Simulation summary

1. triclinic Sc6 Si1 [P-1], NSP calculation: r2SCAN meta-GGA volume 22.9 Å³ per atom
2. monoclinic N2 O3 Ti4 [C2/m]: r2SCAN meta-GGA volume 9.9 Å³ per atom
3. NaCr4N4 [I4/m]: r2SCAN meta-GGA incompressibility 116 GPa
4. monoclinic Ge2 Si1 [C2/m]: r2SCAN meta-GGA net magnetization 0.00 μ_B/atom
5. triclinic Na4 Nb1 O5 [P-1]: r2SCAN meta-GGA incompressibility 63 GPa
6. Cs2Mn3S4 [Ibam]: r2SCAN meta-GGA density 3.89 g/cc, decomposition energy (negative if stable) -87 meV per atom, cohesive energy 3.87 eV per atom; vs measured: density 3.83 g/cm³ (orthorhombic, single crystal, pycnometry)
7. orthorhombic ordered Mg0.5Hg0.5S [Pna2_1]: r²SCAN+rVV10 calculated band-gap energy 1.79 eV
8. monoclinic ordered Sn0.5Ge0.5O2 [P2/c]: r²SCAN+rVV10 net magnetization 0.00 μ_B/atom